Simulation summary

Crystal, Space group, Case, Theory, Remark, Result
trigonal ordered Cd₀.₇₅Zn₀.₂₅S₀.₅Se₀.₅, "P3m1, #156", "neutral S-site vacancy (next to 1 Cd and 3 Zn), 32-atom cell, from the pure elements", DFT (PBE), doubtful: it includes the strain energy of another functional's geometry, formation energy 2.6 eV
LuGaO3, R3c, -, DFT (PBE), -, bulk modulus 137 GPa